First-principles data

With LAK on r2SCAN geometries, we obtain for an O atom (neighbours In at 2.02 Å (which has 4 O), Zn at 2.03 Å (4 O), Zn at 2.03 Å (4 O), Zn at 2.35 Å (4 O); 2.79 Å from the defect) at an O vacancy (charge +1; the missing O was bonded to 1 In and 3 Zn; nearest metals Zn at 1.9 Å, Zn at 1.9 Å, Zn at 2.5 Å, In at 2.6 Å and In at 3.3 Å) in amorphous indium-zinc oxide (1:3 In:Zn) (remark: not checked against measurements; a learned potential made the glass; it may ionize in a larger cell; this form is never the stable one in HSE06) an A_iso(¹⁷O) of -62.9 MHz, a ¹⁷O hyperfine principal value (smallest in magnitude) of -55.2 MHz, a principal value of A(¹⁷O) with the second-largest magnitude of -55.5 MHz and a principal ¹⁷O HFCC (largest in magnitude) of -77.8 MHz.
With r2SCAN+rVV10, we obtain for an N atom (in C6H20N3Sn, which has no bond to the surface; bonded to 2 C and Sn) of reacted Sn(NMe2)4 (split into C6H20N3Sn (with H2 from the slab, with no bond to the surface) and C2H7N (with H from the slab, with no bond to the surface)) on fully oxygen-covered TiN(111), with the O adatoms extending the N sublattice and a third of them carrying H (coverage 1.08 per nm²) (remark: an idealized termination; other products may be lower) a minimum bond distance r_min(N–C) of 1.44 Å, a length of the longest nitrogen–carbon bond of 1.45 Å, a N–Sn bond length of 2.08 Å and a vertical distance above the highest heavy atom of the adsorbate-free surface of 4.9 Å.
Calculations on a free-standing (001) film of 6 cation layers cut from monoclinic (P21/c) Hf0.5Zr0.5O2 (Hf and Zr in alternate planes, at +3% biaxial strain, bare) with LDA on r2SCAN+rVV10 geometries (remark: not checked against measurements) yield a surface energy (mean of both faces, relative to the equally strained crystal) of 1.88 J m⁻², an energy relative to the unstrained bulk monoclinic (P21/c) phase of 669.9 meV per cation, a parent-crystal energy at the film's strain, referenced to the bulk monoclinic P21/c phase at zero strain of 119.4 meV per cation and an absolute value of the vacuum-level discontinuity across the film of 0.01 eV.
With harmonic transition-state theory on RPBE//rev-vdW-DF2, we obtain for the reaction MoH2(EtCp)* → MoH(EtCp)* + H* on Mo(110) a log10 of the forward rate constant in s⁻¹ at 200 °C of 6.9, a log10 of the forward rate constant in s⁻¹ at 300 °C of 7.9, a log10 of the forward rate constant in s⁻¹ at 400 °C of 8.6 and a log₁₀(k_−1/s⁻¹), reverse step, per site with θ = 1 for each reacting adsorbate, T = 300 °C of 13.1.